Calculated properties

MoPt3Cu2 (P4/mmm) / DFT (r2SCAN) / lattice constant a: 2.765 Å / lattice constant c: 11.00 Å / density: 15.97 g/cm³ / mean distance to the nearest neighbour: 2.660 Å
V-Ni compound V4Ni (#12), +3% biaxial strain in the (001) plane / DFT (PBEsol) (remark: without LO-TO splitting) / highest zone-center phonon frequency: 283 cm-1
lonsdaleite Si, +1.5% biaxial strain in the (0001) plane, other dimensions held / DFT (PBEsol) / energy relative to the unstrained cell: 6.394 meV/atom / mean in-plane stress, positive in tension: 3.373 GPa
HfPbS3Te (#156), on the lattice of HfSnS3Te / r2SCAN+rVV10 / mean distance to the nearest neighbour: 2.697 Å / mean distance from the Pb site to its 3 nearest neighbours: 2.652 Å
Pb3Zn3Se5Te (P3m1) / PET-OMAD-S (machine-learned potential) / formation energy: -0.40 eV/atom
YSeF (#187) / DD-RSH-CAM / calculated band gap: 2.65 eV
CaAuAgGe2 (I-4m2) / hybrid DFT (HSE06) / lowest optical phonon at the zone centre (negative if imaginary): 49.58 cm⁻¹
Pt-Pd-Ga compound Pt2PdGa (#123) / DFT (r2SCAN) / density: 15.86 g/cm³ / mean distance to the nearest neighbour: 2.666 Å / lattice constant a: 2.849 Å / lattice constant c: 7.305 Å / mean distance from the Pd site to its 12 nearest neighbours: 2.839 Å